1. monoclinic CaBi<sub>2</sub>F<sub>8</sub> (space group C2/m, #12): r²SCAN effective mass of electrons at an angle of 3° to the normal of the ab plane 0.94 mₑ, electron effective mass along b 1.3 mₑ, conduction-band effective mass at 3° from the a axis 3.2 mₑ
2. orthorhombic KMnPuS<sub>3</sub> (space group Cmcm, #63): r2SCAN+rVV10 electron effective mass along the c axis 5.5 mₑ, electron effective mass m<sub>e</sub>* along the a direction 8.1 mₑ
3. trigonal BiScWO<sub>6</sub> (space group P-31c, #163): r²SCAN effective mass of conduction electrons within the a–b plane 0.87 mₑ, electron effective mass along the c axis 0.58 mₑ
4. CaSiP2 (space group P41212): r²SCAN effective mass of conduction electrons within the a–b plane 0.33 mₑ, electron effective mass along the c axis 0.69 mₑ